First-principles data

DD-RSH-CAM gives interstitial Zn in AlSb (space group F-43m) a distance from the Zn atom to its nearest neighbour, Sb (charge +2) of 2.65 Å, a distance from the Zn atom to its nearest neighbour, Al (charge +1) of 2.74 Å and a distance from the Zn atom to its nearest neighbour, Al (charge 0) of 2.70 Å.